DFT results

Calculations on CaGe2Cl4 (P-3m1) (gap: HSE06, wavelength: 589, thickness: 500) with an independent-particle absorption spectrum (r2SCAN+rVV10, shifted to HSE06's gap) yield a computed absorption onset relative to the band gap of 0.00 eV, a spread of the absorption onset energy E$_{onset}$ between polarisations of 3.27 eV, a linear absorption coefficient at a wavelength of 589 nm of 6.04 per μm, a maximum theoretical power conversion efficiency (PCE) of a solar absorber layer 500 nm thick of 33.4 %, a n at 589 nm of 2.14 and a birefringence at a wavelength of 589 nm of 0.223. With HSE06, we obtain for KWF$_{7}$ (R3) a computed minimum direct band gap of 6.43 eV. Calculations on ZnVO3 (Pnma) with r²SCAN yield a ρ$_{calc}$ of 4.74 g/cc, an energy relative to competing phases of 36 meV per atom and a cohesive energy of the solid of 5.14 eV per atom. With PBEsol, we obtain for KPbF$_{3}$ (R3c) (compare: mixture) a volume calculated with the PBEsol functional of 19.56 Å³ per atom and a PBEsol formation energy of -2.485 eV per atom. Calculations on Yb2Pt2Br (R-3m) with r²SCAN yield a computed electronic band gap of 0.00 eV. With PBE, we obtain for BaGeN2 (Cmce) a cell volume per atom of 17.0 Å³ per atom. With r²SCAN, we obtain for MnCu2Be (Fm-3m) a cell volume per atom of 11.5 Å³ per atom. Calculations on GeICl$_{2}$ (C2/m) with HSE06 yield a computed electronic band gap of 3.13 eV.